Simulation summary

gas-phase conversion of Nb(N(CH3)2)5 to Nb(N(CH3)2)4(SiH3) by SiH4 with elimination of HN(CH3)2 by transition-state theory with Eckart tunneling on r2SCAN-D4//ωB97X-D3(BJ) (remark: not checked against measurements) -> log10 of the rate constant in cm³ molecule⁻¹ s⁻¹ (100 °C, high-pressure limit) -29.2, log10 of the rate constant in cm³ molecule⁻¹ s⁻¹ (200 °C, high-pressure limit) -26.0, log10 of the rate constant in cm³ molecule⁻¹ s⁻¹ (300 °C, high-pressure limit) -23.8, log10 of the rate constant in cm³ molecule⁻¹ s⁻¹ (400 °C, high-pressure limit) -22.3
gas-phase oxidative addition Ru(Me-amd)2(CO) + H2O → RuH(Me-amd)2(OH)(CO), Me-amd: N,N'-dimethylacetamidinate by transition-state theory with Eckart tunneling on r2SCAN-D4//ωB97X-D3(BJ) (remark: the same calculation in ωB97M-V missed its lab check on rates; part of the path wasn't followed, so the barrier may be higher; may be far slower at low pressure) -> log10 of the rate constant in cm³ molecule⁻¹ s⁻¹ (100 °C, high-pressure limit) -21.9, log10 of the rate constant in cm³ molecule⁻¹ s⁻¹ (200 °C, high-pressure limit) -20.2, log10 of the rate constant in cm³ molecule⁻¹ s⁻¹ (300 °C, high-pressure limit) -19.0, log10 of the rate constant in cm³ molecule⁻¹ s⁻¹ (400 °C, high-pressure limit) -18.2
gas-phase formation of WO(C2H5)F3 and Zn(C2H5)F from WOF4 and Zn(C2H5)2 via ligand exchange by transition-state theory with Eckart tunneling on PW6B95-D3(BJ)//ωB97X-D3(BJ) (ωB97X-V for some structures) (remark: not checked against measurements) -> log10 of the rate constant in cm³ molecule⁻¹ s⁻¹ (100 °C, high-pressure limit) -17.1, log10 of the rate constant in cm³ molecule⁻¹ s⁻¹ (200 °C, high-pressure limit) -16.8, log10 of the rate constant in cm³ molecule⁻¹ s⁻¹ (300 °C, high-pressure limit) -16.5, log10 of the rate constant in cm³ molecule⁻¹ s⁻¹ (400 °C, high-pressure limit) -16.3
gas-phase protolysis CoCp2 + HI → CoCpI + CpH by transition-state theory with Eckart tunneling on PW6B95-D3(BJ)//ωB97X-D3(BJ) (remark: the same calculation in ωB97M-V missed its lab check on rates; needs a change of spin, so may be far slower) -> log10 of the rate constant in cm³ molecule⁻¹ s⁻¹ (100 °C, quartet path, high-pressure limit) -21.4, log10 of the rate constant in cm³ molecule⁻¹ s⁻¹ (200 °C, quartet path, high-pressure limit) -19.5, log10 of the rate constant in cm³ molecule⁻¹ s⁻¹ (300 °C, quartet path, high-pressure limit) -18.2, log10 of the rate constant in cm³ molecule⁻¹ s⁻¹ (400 °C, quartet path, high-pressure limit) -17.3
gas-phase formation of Ti(CH3O)Br3 and HBr from TiBr4 and CH3OH by protonolysis by transition-state theory with Eckart tunneling on PBE0-D3(BJ)//ωB97X-D3(BJ) (remark: the same calculation in ωB97M-V missed its lab check on rates) -> log10 of the rate constant in cm³ molecule⁻¹ s⁻¹ (100 °C, high-pressure limit) -16.1, log10 of the rate constant in cm³ molecule⁻¹ s⁻¹ (200 °C, high-pressure limit) -15.6, log10 of the rate constant in cm³ molecule⁻¹ s⁻¹ (300 °C, high-pressure limit) -15.2, log10 of the rate constant in cm³ molecule⁻¹ s⁻¹ (400 °C, high-pressure limit) -14.9
gas-phase formation of Ti(CH3)F3 and Al(CH3)2F from TiF4 and Al(CH3)3 via ligand exchange by transition-state theory with Eckart tunneling on PW6B95-D3(BJ)//ωB97X-D3(BJ) (remark: not checked against measurements; overstated, as the saddle lies below the reactants) -> log10 of the rate constant in cm³ molecule⁻¹ s⁻¹ (100 °C, high-pressure limit) -9.5, log10 of the rate constant in cm³ molecule⁻¹ s⁻¹ (200 °C, high-pressure limit) -9.6, log10 of the rate constant in cm³ molecule⁻¹ s⁻¹ (300 °C, high-pressure limit) -10.1, log10 of the rate constant in cm³ molecule⁻¹ s⁻¹ (400 °C, high-pressure limit) -10.5
gas-phase formation of MoO2BrCl and HBr from MoO2Br2 and HCl by protonolysis by transition-state theory with Eckart tunneling on ωB97M-V//ωB97X-D3(BJ) (remark: this method missed its lab check on rates) -> log10 of the rate constant in cm³ molecule⁻¹ s⁻¹ (100 °C, high-pressure limit) -22.0, log10 of the rate constant in cm³ molecule⁻¹ s⁻¹ (200 °C, high-pressure limit) -20.1, log10 of the rate constant in cm³ molecule⁻¹ s⁻¹ (300 °C, high-pressure limit) -18.9, log10 of the rate constant in cm³ molecule⁻¹ s⁻¹ (400 °C, high-pressure limit) -18.0
gas-phase formation of AlH(C2H5)(CH3) and Zn(C2H5)(CH3) from AlH(CH3)2 and Zn(C2H5)2 via ligand exchange by transition-state theory with Eckart tunneling on r2SCAN-D4//ωB97X-D3(BJ) (remark: not checked against measurements; part of the path wasn't followed, so the barrier may be higher; overstated, as the saddle lies below the reactants; another path may be far faster) -> log10 of the rate constant in cm³ molecule⁻¹ s⁻¹ (100 °C, high-pressure limit) -9.6, log10 of the rate constant in cm³ molecule⁻¹ s⁻¹ (200 °C, high-pressure limit) -10.4, log10 of the rate constant in cm³ molecule⁻¹ s⁻¹ (300 °C, high-pressure limit) -11.2, log10 of the rate constant in cm³ molecule⁻¹ s⁻¹ (400 °C, high-pressure limit) -11.7
gas-phase reaction MoH2Cp2 + SiF(OSiH3)3 → MoHCp2F + SiH(OSiH3)3, second reactant: a molecular model of a fluoride; surface modeled: silica by transition-state theory with Eckart tunneling on PW6B95-D3(BJ)//ωB97X-D3(BJ) (remark: not checked against measurements) -> log10 of the rate constant in cm³ molecule⁻¹ s⁻¹ (100 °C, high-pressure limit) -40.2, log10 of the rate constant in cm³ molecule⁻¹ s⁻¹ (200 °C, high-pressure limit) -35.2, log10 of the rate constant in cm³ molecule⁻¹ s⁻¹ (300 °C, high-pressure limit) -31.9, log10 of the rate constant in cm³ molecule⁻¹ s⁻¹ (400 °C, high-pressure limit) -29.6
the gas-phase ligand exchange Rh(CH2CHCH2)3 + BH3 → RhH(CH2CHCH2)2 + BH2CH2CHCH2 by transition-state theory with Eckart tunneling on PBE0-D3(BJ)//ωB97X-D3(BJ) (remark: not checked against measurements; a lower saddle may exist; overstated, as the saddle lies below the reactants) -> log10 of the rate constant in cm³ molecule⁻¹ s⁻¹ (100 °C, high-pressure limit) -14.7, log10 of the rate constant in cm³ molecule⁻¹ s⁻¹ (200 °C, high-pressure limit) -14.6, log10 of the rate constant in cm³ molecule⁻¹ s⁻¹ (300 °C, high-pressure limit) -14.5, log10 of the rate constant in cm³ molecule⁻¹ s⁻¹ (400 °C, high-pressure limit) -14.4
gas-phase formation of MoH(O)2Cl and SiHCl3 from MoO2Cl2 and SiH2Cl2 via ligand exchange by transition-state theory with Eckart tunneling on PBE0-D3(BJ)//ωB97X-D3(BJ) (remark: not checked against measurements) -> log10 of the rate constant in cm³ molecule⁻¹ s⁻¹ (100 °C, high-pressure limit) -28.2, log10 of the rate constant in cm³ molecule⁻¹ s⁻¹ (200 °C, high-pressure limit) -25.4, log10 of the rate constant in cm³ molecule⁻¹ s⁻¹ (300 °C, high-pressure limit) -23.6, log10 of the rate constant in cm³ molecule⁻¹ s⁻¹ (400 °C, high-pressure limit) -22.3
the gas-phase silylation TaBr5 + SiH2Cl2 → Ta(SiHCl2)Br4 + HBr by transition-state theory with Eckart tunneling on r2SCAN-D4//ωB97X-D3(BJ) (remark: not checked against measurements) -> log10 of the rate constant in cm³ molecule⁻¹ s⁻¹ (100 °C, high-pressure limit) -33.8, log10 of the rate constant in cm³ molecule⁻¹ s⁻¹ (200 °C, high-pressure limit) -29.8, log10 of the rate constant in cm³ molecule⁻¹ s⁻¹ (300 °C, high-pressure limit) -27.1, log10 of the rate constant in cm³ molecule⁻¹ s⁻¹ (400 °C, high-pressure limit) -25.2